DFT results

Calculations on V₂Cr₂Mo [Amm2] with r2SCAN yield a crystallographic density D_x of 7.784 g/cm³, a ⟨d_NN⟩ of 2.533 Å, a cell length a of 4.180 Å, a unit-cell edge length b of 4.167 Å, a c lattice constant of 14.79 Å and an average distance from Cr to its 8 nearest neighbors of 2.547 Å. Calculations on K2Cd2F4BrCl [I4mm] with r2SCAN yield a crystallographic density D_x of 3.741 g/cm³, a ⟨d_NN⟩ of 2.371 Å, a cell length a of 5.988 Å, a c lattice constant of 12.24 Å and a ⟨d_NN⟩ (K site, 4-fold coordination) of 2.665 Å. Calculations on GeS [Cmcm] with r2SCAN+rVV10 yield a crystallographic density D_x of 3.631 g/cm³, a ⟨d_NN⟩ of 2.239 Å, a cell length a of 3.429 Å, a unit-cell edge length b of 13.48 Å, a c lattice constant of 4.142 Å and a ⟨d_NN⟩ (S site, 2-fold coordination) of 2.239 Å. When GeS (amorphous) is measured, the density is 3.31 g/cm³. Calculations on LiZrPdGa [I4̄m2] with r2SCAN yield a crystallographic density D_x of 7.282 g/cm³, a ⟨d_NN⟩ of 2.728 Å and an average distance from Pd to its 8 nearest neighbors of 2.728 Å. With r2SCAN, we obtain for Ti₄C₂SnP [P6̄m2] a crystallographic density D_x of 5.515 g/cm³, a ⟨d_NN⟩ of 2.295 Å, a cell length a of 3.177 Å, a c lattice constant of 12.58 Å and a ⟨d_NN⟩ (Sn site, 12-fold coordination) of 3.068 Å. Calculations on Li₂SrSnTe₄ [I4̄2m] with r2SCAN yield a crystallographic density D_x of 4.683 g/cm³, a ⟨d_NN⟩ of 2.865 Å, a cell length a of 7.666 Å, a c lattice constant of 8.817 Å and an average distance from Te to its 3 nearest neighbors of 2.797 Å. With HSE06, we obtain for RbBaAs [P63/mmc] a crystallographic density D_x of 4.720 g/cm³, a ⟨d_NN⟩ of 3.431 Å, a cell length a of 5.781 Å, a c lattice constant of 7.237 Å and a ⟨d_NN⟩ (Rb site, 14-fold coordination) of 3.771 Å. With PBEsol, we obtain for SrCaIn2Sn8 [C2/m] a crystallographic density D_x of 6.553 g/cm³, a ⟨d_NN⟩ of 3.088 Å, a cell length a of 8.225 Å, a unit-cell edge length b of 10.53 Å, a c lattice constant of 8.288 Å and a β (conventional cell) of 112.7 deg. Calculations on MgWO₄ [Cmcm] with r2SCAN yield a crystallographic density D_x of 5.703 g/cm³, a ⟨d_NN⟩ of 1.819 Å, a cell length a of 5.768 Å, a unit-cell edge length b of 8.629 Å, a c lattice constant of 6.368 Å and a ⟨d_NN⟩ (W site, 4-fold coordination) of 1.780 Å. Measurements on MgWO4 (P2/c) find a density of 6.89 g/cm³. Calculations on ZnIr₂S₄ [Fd3̄m] with r2SCAN yield a crystallographic density D_x of 7.687 g/cm³, a ⟨d_NN⟩ of 2.377 Å, a cell length a of 9.996 Å and a ⟨d_NN⟩ (S site, 4-fold coordination) of 2.379 Å. Calculations on MgHg₂Se₃ [Cmc2₁] with r2SCAN yield a crystallographic density D_x of 6.453 g/cm³, a ⟨d_NN⟩ of 2.606 Å, a cell length a of 12.92 Å, a unit-cell edge length b of 7.468 Å, a c lattice constant of 7.069 Å and a ⟨d_NN⟩ (Se site, 4-fold coordination) of 2.644 Å. With r2SCAN, we obtain for SrHfCoAs₂ [I4̄m2] a crystallographic density D_x of 7.291 g/cm³, a ⟨d_NN⟩ of 2.732 Å, a cell length a of 3.992 Å, a c lattice constant of 13.57 Å and a ⟨d_NN⟩ (Co site, 8-fold coordination) of 2.703 Å. With r2SCAN, we obtain for Al₄PAs₂Sb [I4̄] a crystallographic density D_x of 3.588 g/cm³, a ⟨d_NN⟩ of 2.450 Å, a cell length a of 5.752 Å, a c lattice constant of 11.49 Å and a ⟨d_NN⟩ (Al site, 4-fold coordination) of 2.492 Å. Calculations on LaEr₂Tl [P4/mmm] with PBEsol yield a crystallographic density D_x of 9.298 g/cm³, a ⟨d_NN⟩ of 3.338 Å, a cell length a of 3.618 Å, a c lattice constant of 9.248 Å and a ⟨d_NN⟩ (Tl site, 12-fold coordination) of 3.369 Å. Calculations on BaLaNaS₃ [Cmcm] with HSE06 yield a crystallographic density D_x of 3.993 g/cm³, a ⟨d_NN⟩ of 2.750 Å, a cell length a of 4.360 Å, a unit-cell edge length b of 13.90 Å, a c lattice constant of 10.85 Å and an average distance from Na to its 4 nearest neighbors of 2.607 Å. With r2SCAN, we obtain for LaYO2H2 [P-4m2] (1 + 1 superlattice) a crystallographic density D_x of 5.294 g/cm³, a ⟨d_NN⟩ of 2.339 Å, a cell length a of 3.861 Å, a c lattice constant of 5.509 Å, an average distance from La to its 8 nearest neighbors of 2.415 Å and an average distance from Y to its 8 nearest neighbors of 2.330 Å.